crystal; symmetry; case; method; remark; result
wurtzite AlN; P63mc; Pd on Al's site, charge +2, spin 1/2, about Cs symmetry, nucleus: N with 3 Al at 1.94 to 1.96 Å and 1 Pd at 1.96 Å, 1.96 Å from the atom with the most spin; r²SCAN on HSE06 geometries; in a test radical the isotropic part was over 25% off the all-electron value; "a_iso(¹⁴N) 3.12 MHz; axial part b of the ¹⁴N hyperfine interaction (A∥ = a_iso + 2b) 3.54 MHz"
c-boron nitride; -; point defect Mn_B, charge +1, spin 1/2, about D2d symmetry, nucleus: N with 3 B at 1.55 to 1.57 Å and 1 Mn at 1.75 Å, 1.75 Å from the atom with the most spin, mean of 4 alike; PBEsol on HSE06 geometries; not a gapped ground state in this method; "a_iso(¹⁴N) -2.98 MHz; axial part b of the ¹⁴N hyperfine interaction (A∥ = a_iso + 2b) -1.08 MHz; ∫(ρ↑ − ρ↓) dV over the atom's Voronoi cell 0.000 electrons"
gallium nitride; -; nearest-neighbor In_Ga–V_Ga pair, charge 0, spin 3/2, about Cs symmetry, nucleus: N with 3 Ga at 1.94 Å, with the most spin; r²SCAN on HSE06 geometries; in a test radical the isotropic part was over 25% off the all-electron value; "a_iso(¹⁴N) 19.1 MHz; axial part b of the ¹⁴N hyperfine interaction (A∥ = a_iso + 2b) 11.8 MHz"